Simulation summary

formula & space group & theory & result \\
\hline
BiGaSnO$_{5}$ & C2/c, no. 15 & r2SCAN & mean Bader basin volume (Bi) 18.2 Å³; mean Bader basin volume (Ga) 8.8 Å³; mean Bader basin volume (Sn) 9.8 Å³; mean Bader basin volume (O) 13.9 Å³ \\
Hf2N2S & P-3m1 & r2SCAN & field gradient Vzz (Hf) 13.5 ×10²¹ V/m²; field gradient's asymmetry (Hf) 0.00; quadrupole coupling size (Hf) 1096 MHz; highest NQR line (Hf) 235 MHz; field gradient Vzz (N) -0.67 ×10²¹ V/m²; field gradient's asymmetry (N) 0.00 \\
PrCr$_{2}$Al$_{20}$ & Fd$\bar{3}$m, no. 227 & r2SCAN & interband ε2 (0.5 eV) 165; interband ε2 (0.75 eV) 137; interband ε2 (1 eV) 96; interband ε2 (1.25 eV) 58; interband ε2 (1.5 eV) 42; interband ε2 (2 eV) 29 \\
cubic Laves phase CeNi$_{2}$ & - & r2SCAN & states at the Fermi level 1.44 per eV per atom \\
Ni8Pt2Ge & C2/m & r2SCAN & nearest neighbours (Ni–Ni) 2.46 Å; nearest neighbours (Ni–Ge) 2.47 Å; nearest neighbours (Ni–Pt) 2.50 Å \\
Na$_{2}$HgOBr$_{2}$ & Cmcm, no. 63 & r2SCAN+rVV10 & electron mass (along c) 0.46 m_e; electron mass (along b) 0.60 m_e; electron mass (along a) 0.72 m_e \\
KAlP$_{2}$S$_{6}$ & Fdd2, no. 43 & r2SCAN+rVV10 & nearest neighbours (P–S) 2.02 Å; nearest neighbours (Al–S) 2.39 Å; nearest neighbours (K–S) 3.06 Å \\
Ca$_{3}$Ni$_{4}$As$_{4}$ & Immm, no. 71 & r2SCAN & mean Bader basin volume (Ca) 13.2 Å³; mean Bader basin volume (Ni) 15.6 Å³; mean Bader basin volume (As) 23.2 Å³ \\
YMg$_{3}$Pt$_{2}$ & Pmc2$_{1}$, no. 26 & r2SCAN & colour CIELAB (L*) 83; colour CIELAB (a*) -2; colour CIELAB (b*) 6; colour CIELAB (C*) 6 \\
SrAg$_{2}$(CO$_{3}$)$_{2}$ & P$\bar{3}$, no. 147 & r2SCAN+rVV10 & hole mass (in the ab plane) 2.7 m_e; hole mass (along c) 47 m_e \\
V$_{2}$RhPd & P4/mmm, no. 123 & r2SCAN & absorption of a small sphere in water (400 to 700 nm) 9.7 μm²/μm³; absorption of a small sphere in water (700 to 1350 nm) 3.2 μm²/μm³ \\
Sc$_{5}$TiAl$_{3}$ & P6$_{3}$/mcm, no. 193 & r2SCAN & mean Bader basin volume (Sc) 13.5 Å³; mean Bader basin volume (Ti) 18.0 Å³; mean Bader basin volume (Al) 33.3 Å³ \\